| Formula | Symmetry | System | Functional | Remark | Result |
|---|---|---|---|---|---|
| Mg_W in a-W36Si14N50 | - | avg. over sites | PBEsol on r2SCAN geometries | not checked against measurements; a learned potential made the glass; the glass settled further at some sites; sites were chosen for an easy hop of the host's atom | E_m into a neighbouring V_W 0.85 eV |
| pristine MgO(100) | - | C atom (bonded to N and 3 C; one of 2 alike) of intact adsorbed W(NtBu)2(NMe2)2, surface concentration Γ = 0.57 nm⁻² | HSE06 ΔSCF on r2SCAN+rVV10 geometries | its lab check passed, but had no case like this | C 1s BE (vs. E_vac of the adsorbate-free surface, one-point calibration to experiment) 290.80 eV |
| 3C-silicon carbide | - | Cu on the Si site (Cu_Si), μ_tot(q = 0) = 3 μB, μ_tot(q = -1) = 2 μB | r²SCAN | the spin is unsure; such values missed their lab check | structural relaxation energy of the q = 0 state from the atomic positions of the q = -1 state 0.24 eV; electron–phonon coupling strength (Huang–Rhys factor) in charge state 0, from the geometry of charge state -1 4.0; effective harmonic phonon energy of the q = 0 potential energy curve in the 0/-1 configuration coordinate diagram 46 meV; structural relaxation energy of the q = -1 state from the atomic positions of the q = 0 state 0.24 eV; electron–phonon coupling strength (Huang–Rhys factor) in charge state -1, from the geometry of charge state 0 4.0; effective harmonic phonon energy of the q = -1 potential energy curve in the 0/-1 configuration coordinate diagram 48 meV |
| a shorted capacitor of polar (Pca21) Hf0.5Zr0.5O2 (001) between Ta-ended TaN(111) electrodes | - | 8 cation planes thick, ordered alloy, rock-salt TaN strained to fit the film, abrupt single-domain model, polarization counted from cubic fluorite, with 1/2 O added and 1/2 H added for each outermost cation at its top interface, polarized toward the top interface, planes counted from the interface that the polarization points away from | r2SCAN+rVV10 | not checked against measurements; an electrode reconstructed | out-of-plane polar cation–anion displacement δ_z in cation plane 2 0.29 Å; out-of-plane polar cation–anion displacement δ_z in cation plane 3 0.30 Å; out-of-plane polar cation–anion displacement δ_z in cation plane 4 0.30 Å; out-of-plane polar cation–anion displacement δ_z in cation plane 5 0.30 Å; out-of-plane polar cation–anion displacement δ_z in cation plane 6 0.30 Å; out-of-plane polar cation–anion displacement δ_z in cation plane 7 0.29 Å |
| hexagonal lanthanum oxide | - | F on the O site adjacent to N on the O site (F_O–N_O), charge -1, spin 1/2, on the O site with 6 La at a mean 2.73 Å and the O site with 4 La at a mean 2.39 Å, about Cs symmetry, nucleus: La with 1 N at 2.30 Å and 6 O at 2.38 to 2.83 Å, 6.69 Å from the atom with the most spin | PBEsol on HSE06 geometries | hardly checked against measurements for such a metal; this charge is never the stable one; the defect's images may have set the spin's place; the orbital term is left out, and may be large; the isotropic part lacks core polarization | isotropic HFCC for lanthanum-139 26.4 MHz; anisotropic ¹³⁹La hyperfine coupling constant b (A∥ = a + 2b) -0.61 MHz |
| amorphous ternary oxide containing indium and gallium in a mole ratio of 2 to 1 | - | O atom (bonded to 3 In and 1 Ga; 2.42 Å from the defect) at an O vacancy (charge +2; the missing O was bonded to 2 In and 2 Ga; nearest metals Ga at 2.3 Å, Ga at 2.3 Å, In at 2.4 Å, In at 2.4 Å and In at 3.6 Å) | r²SCAN | not checked against measurements; a learned potential made the glass; without the cell's charged background, about 0.2 eV higher per unit of positive charge; with the core hole its sign may differ | initial-state O 1s core-level shift (CLS) from the mean O binding energy in the defect-free film 0.67 eV; initial-state O 1s core-level binding energy shift relative to the same atom in the defect-free structure 0.78 eV |
| molybdenum monocarbide (MoC) | P-6m2, hexagonal | Fe diffusing by the vacancy mechanism, at a C lattice site with a paired C vacancy, rich limits bounded by the pure elements or by spontaneously forming vacancies, no competing compounds included | r²SCAN | this method missed its lab check; a lower path may be missing; diffusion in real samples may be far faster | Mo-rich activation energy for diffusion via equilibrium vacancies 4.03 eV; C-rich activation energy for diffusion via equilibrium vacancies 4.46 eV |
| V_Si near the interface of SiO2 on the 4H polytype of SiC, (1-100) face | - | site coordinated to 4 C in the 4H-SiC layer, at a distance of 5.5 Å from interface 1 | HSE06 | one site in one model; the defect moves or rebonds away from this site | total spin magnetisation in charge state 0 2 Bohr magnetons; minimum C–C distance across the vacancy (q = 0) 1.55 Å; largest atomic Hirshfeld spin population, on C, charge state 0 0.48 Bohr magnetons |
| rutile SnO2 | P42/mnm | Tc on Sn's site, net spin 2 μB at charge +1 and 3 μB at charge 0 | DD-r2SCAN | such values missed their lab check | vertical transition energy for radiative electron capture, initial charge state +1 1.27 eV; vertical absorption energy for exciting an electron from the defect at charge 0 to the conduction band 3.09 eV; vertical transition energy for radiative hole capture, initial charge state 0 0.90 eV; E_abs for hole photoemission to the valence band from q = +1 (vertical) 2.72 eV |
| amorphous ternary oxide containing indium and zinc in a mole ratio of 2 to 1 | - | O atom (bonded to 3 In and 1 Zn; 2.69 Å from the defect) at interstitial H (charge -1; as H on metal; nearest metals Zn at 1.6 Å, Zn at 2.4 Å, In at 2.7 Å, In at 3.3 Å and In at 3.4 Å) | r²SCAN | not checked against measurements; a learned potential made the glass; usually not the lowest form at this charge; without the cell's charged background, about 0.2 eV higher per unit of positive charge; with the core hole its sign may differ | initial-state O 1s core-level shift (CLS) from the mean O binding energy in the defect-free film -0.07 eV; initial-state O 1s core-level binding energy shift relative to the same atom in the defect-free structure -0.32 eV |
| Ti-doped antipolar orthorhombic Pbca HfO2 with 6.25% of the cation sites occupied by Ti | - | polar-phase (001) in-plane lattice, ε_∥ = 0%, this phase in its lowest-energy epitaxial orientation, single quasirandom Hf30Ti2O64 supercell | r2SCAN+rVV10 | - | cell volume divided by the number of cation sites 32.47 Å^3; average in-plane stress (positive = tensile, negative = compressive) -0.7 GPa |
| amorphous mixed oxide of indium, gallium and zinc in the atomic proportions 3:1:2 | - | O atom (neighbours Ga at 1.92 Å (which has 5 O), Zn at 2.07 Å (4 O), In at 2.12 Å (4 O), Zn at 2.25 Å (5 O); 3.31 Å from the defect) at an O vacancy (charge 0; the missing O was bonded to 3 In; nearest metals In at 1.9 Å, In at 1.9 Å, In at 2.3 Å, Zn at 3.5 Å and Zn at 3.5 Å) | HSE06 ΔSCF on r2SCAN geometries | not checked against measurements; a learned potential made the glass | O 1s chemical shift in binding energy, referenced to the average of all O sites in the defect-free film 0.41 eV |
| aqueous-phase conversion of [Ce(H2O)8]³⁺ to [Ce(C4H5NO4)(H2O)6]⁺ by uptake of C4H5NO4²⁻ and loss of 2 H2O | - | ligand, in any protonation state: L-aspartate | ωB97M-V/SMD//B3LYP-D4 with 12 explicit outer waters | this method missed its lab check; the method's mean absolute error on like measurements is 2.5 log units | common logarithm of the equilibrium binding constant at 25 °C 9.1; standard-state reaction Gibbs free energy (25 °C) -52.0 kJ mol⁻¹ |
| perovskite CaTiO3 with 2 Nd for Ca and 1 Ca vacancy in 8 formula units | - | lowest arrangement found, stress-free, space group Pmm2 | PBEsol | not checked against measurements | min. optical phonon freq. at Γ (39 atoms/cell, no NAC) 45 cm⁻¹; highest optic-mode wavenumber at the Brillouin-zone centre (cell of 39 atoms, LO–TO splitting omitted) 815 cm⁻¹ |
| zinc-blende BP | F-43m | F on P's site, charge -1, 1 unpaired electron, F relaxed off the site, no free-carrier scattering, 1e20 defects/cm³ | PBEsol (partly with r2SCAN force constants) + T-matrix and Boltzmann transport | the same calculation in r2SCAN missed its lab check on dopants that give free carriers; leaves out scattering by the defect's spin or reorientation; from a small supercell, whose images affect the defect strongly | average mass-only phonon-defect scattering rate at 1.5 THz 0.0056 ns⁻¹; average mass-only phonon-defect scattering rate at 2 THz 0.018 ns⁻¹; average mass-only phonon-defect scattering rate at 3 THz 0.093 ns⁻¹; average mass-only phonon-defect scattering rate at 4 THz 0.31 ns⁻¹; average mass-only phonon-defect scattering rate at 6 THz 2.2 ns⁻¹; average mass-only phonon-defect scattering rate at 8 THz 10 ns⁻¹ |
| solid Bi(C15H39N4Si3) (C15H39N4Si3 has SMILES C[Si](C)(C)[N-]CCN(CC[N-][Si](C)(C)C)CC[N-][Si](C)(C)C) | - | molecular crystal, space group R-3, 2 formula units per primitive cell | PBE0-D4//rev-vdW-DF2 | the same calculation in rev-vdW-DF2 missed its lab check on differences between like compounds | static-lattice sublimation energy 124.2 kJ mol⁻¹; latent heat of sublimation at 298 K 120.4 kJ mol⁻¹; D4 London dispersion contribution to the sublimation energy (no vibrations) 149.0 kJ mol⁻¹ |